Computed values

formula, space group, theory, result, experiment
N2O2S2Se, C2/c, r2SCAN+rVV10 shifted to the HSE06 gap, refractive index extrapolated to infinite wavelength 2.20; electronic contribution to the dielectric constant 4.83; refractive index at 589 nm 2.58; zero-frequency electronic birefringence Δn(0) 1.081; birefringence value (Δn) at λ = 589 nm 1.765; energy at which direct absorption first reaches 1 per micrometre 2.35 eV, -
Ag3ClS3Te, R3m, r2SCAN+rVV10 shifted to the HSE06 gap, refractive index extrapolated to infinite wavelength 2.49; electronic contribution to the dielectric constant 6.19; refractive index at 589 nm 2.75; zero-frequency electronic birefringence Δn(0) 0.179; birefringence value (Δn) at λ = 589 nm 0.286; energy at which direct absorption first reaches 1 per micrometre 2.49 eV, -
NaP2, C2/m, r2SCAN shifted to the HSE06 gap, refractive index extrapolated to infinite wavelength 2.72; electronic contribution to the dielectric constant 7.38; refractive index at 589 nm 3.09; zero-frequency electronic birefringence Δn(0) 0.643; birefringence value (Δn) at λ = 589 nm 0.836; energy at which direct absorption first reaches 1 per micrometre 2.22 eV, -
KLaSiO4, Pnma, r2SCAN shifted to the HSE06 gap, refractive index extrapolated to infinite wavelength 1.77; electronic contribution to the dielectric constant 3.12; refractive index at 589 nm 1.79; zero-frequency electronic birefringence Δn(0) 0.036; birefringence value (Δn) at λ = 589 nm 0.037; Abbe number 57, "KLaSiO4 (phase not stated): refractive index = 1.84 (at 589 nm, least principal value)"
F6KTlZr, P-31c, r2SCAN shifted to the HSE06 gap, refractive index extrapolated to infinite wavelength 1.53; electronic contribution to the dielectric constant 2.34; refractive index at 589 nm 1.55; zero-frequency electronic birefringence Δn(0) 0.012; birefringence value (Δn) at λ = 589 nm 0.010; Abbe number 46, -
InPt2SbTi2, I-42d, r2SCAN shifted to the HSE06 gap, refractive index extrapolated to infinite wavelength 4.20; electronic contribution to the dielectric constant 17.6; refractive index at 589 nm 7.30; zero-frequency electronic birefringence Δn(0) 0.001; birefringence value (Δn) at λ = 589 nm 0.076; energy at which direct absorption first reaches 1 per micrometre 1.57 eV, -
Cl6HoMgRb, P-31c, r2SCAN+rVV10 shifted to the HSE06 gap, refractive index extrapolated to infinite wavelength 1.63; electronic contribution to the dielectric constant 2.66; refractive index at 589 nm 1.65; zero-frequency electronic birefringence Δn(0) 0.012; birefringence value (Δn) at λ = 589 nm 0.013; Abbe number 46, -
CSScY, P6_3mc, r2SCAN shifted to the HSE06 gap, refractive index extrapolated to infinite wavelength 3.31; electronic contribution to the dielectric constant 10.9; refractive index at 589 nm 3.44; zero-frequency electronic birefringence Δn(0) 0.297; birefringence value (Δn) at λ = 589 nm 0.315; energy at which direct absorption first reaches 1 per micrometre 1.18 eV, -